Task: estimate the r2SCAN + SOC result for monoclinic barium copper hafnium selenide Ba₂Cu₂HfSe₅ in C2/m, no. 12 (remark: The undoped crystal's own electrons and holes change the coefficient by 10 μV/K or more up to 10¹⁸ per cm³ at 300 K, up to 10¹⁹ at 600 K and up to 10²⁰ at 900 K, and the second set's often at heavier doping and lower temperature too. Those values, of which some even have their sign reversed, hang on the gap, and on giving electrons and holes the same relaxation time. r2SCAN usually makes a gap too narrow. HSE06 gives these bands a gap of 0.67 eV).
Answer: Seebeck coefficient along the most conductive principal axis at 300 K without doping -134 μV/K, Seebeck coefficient along the most conductive principal axis at 600 K without doping -167 μV/K, Seebeck coefficient along the most conductive principal axis at 900 K without doping -167 μV/K, intrinsic Seebeck coefficient along the second most conductive axis at 300 K -135 μV/K, intrinsic Seebeck coefficient along the second most conductive axis at 600 K 15 μV/K and intrinsic Seebeck coefficient along the second most conductive axis at 900 K 110 μV/K